Simulation summary

formula, space group, case, method, remark, result
cubic ZrMnIrSn, F-43m, on the lattice of TiMnIrSn, r2SCAN meta-GGA, -, mean nearest-neighbour distance 2.685 angstrom; mean bond length between the Zr site and its 8 nearest neighbours 2.685 angstrom
trigonal Pt5Se6Te4, P-3m1, "+1.5% uniaxial strain along [1-100], other dimensions held", r²SCAN+D3(BJ), -, mean nearest-neighbour distance 2.593 angstrom; min. Se–1NN distance 2.551 angstrom; maximum first-shell Se–neighbour separation r_max 2.597 angstrom
wolframite-type magnesium wolframate, -, "+1% biaxial strain in the (001) plane, other dimensions held", HSE06 hybrid DFT, -, mean nearest-neighbour distance 1.877 angstrom; min. W–1NN distance 1.792 angstrom; maximum first-shell W–neighbour separation r_max 2.137 angstrom
orthorhombic Fe2Au5Si, Pbam, on the lattice of Fe2Rh5Si, r2SCAN meta-GGA, -, mean nearest-neighbour distance 2.477 angstrom; mean first-shell distance at the Au site 2.700 angstrom
monoclinic Cd2ZnWO6, P2_1/c, +4.5% shear strain between [001] and [010], HSE06 hybrid DFT, -, mean nearest-neighbour distance 1.999 angstrom; min. Cd–1NN distance 2.226 angstrom; maximum first-shell Cd–neighbour separation r_max 2.832 angstrom
tetragonal MnNi, P4/mmm, on the lattice of MnPd, r2SCAN meta-GGA, -, mean nearest-neighbour distance 2.713 angstrom; mean bond length between the Ni site and its 12 nearest neighbours 2.772 angstrom
UBi2O6, P-3m1, "+3% biaxial strain in the (0001) plane, other dimensions held", r2SCAN meta-GGA, -, mean nearest-neighbour distance 2.215 angstrom; min. U–1NN distance 1.982 angstrom; maximum first-shell U–neighbour separation r_max 1.982 angstrom
orthorhombic CaEuFe4Si4, Cmmm, "-3% biaxial strain in the (010) plane, other dimensions held", DFT (PBEsol), -, mean nearest-neighbour distance 2.379 angstrom; min. Fe–1NN distance 2.234 angstrom; maximum first-shell Fe–neighbour separation r_max 2.236 angstrom
trigonal Cd4Sn2SeTe5, P3m1, on the lattice of Pb4Sn2SeTe5, DFT (PBEsol), -, mean nearest-neighbour distance 2.956 angstrom; mean bond length between the Cd site and its 6 nearest neighbours 3.161 angstrom
PbHfSiO5, C2/c, on the lattice of CaHfSiO5, HSE06 hybrid DFT, -, mean nearest-neighbour distance 1.791 angstrom; mean bond length between the Pb site and its 5 nearest neighbours 2.489 angstrom
tetragonal Li8Hg, I4/mmm, -, r2SCAN meta-GGA, doubtful: two programs disagree under PBEsol, mean nearest-neighbour distance 2.823 angstrom
rhombohedral Sc4Pt2PdLi, R-3m, on the lattice of Sc4Pt2PdCu, r2SCAN meta-GGA, -, mean nearest-neighbour distance 2.811 angstrom; mean bond length between the Li site and its 8 nearest neighbours 2.858 angstrom
rhombohedral AuIn2Bi, R3m, on the lattice of AgIn2Bi, r2SCAN meta-GGA, -, mean nearest-neighbour distance 2.913 angstrom; mean bond length between the Au site and its 7 nearest neighbours 2.902 angstrom
rhombohedral InGaCdO4, R3m, on the lattice of InGaZnO4, DFT (PBEsol), -, mean nearest-neighbour distance 1.968 angstrom; mean bond length between the Cd site and its 4 nearest neighbours 2.090 angstrom
tetragonal Ba5Sb2OTe, P4/mmm, on the lattice of Ba5Sb2OSe, HSE06 hybrid DFT, -, mean nearest-neighbour distance 3.099 angstrom; mean bond length between the Te site and its 2 nearest neighbours 3.280 angstrom
monoclinic ZnTeSe2, C2/m, on the lattice of HgTeSe2, rev-vdW-DF2, doubtful, mean nearest-neighbour distance 2.515 angstrom; mean bond length between the Zn site and its 2 nearest neighbours 2.393 angstrom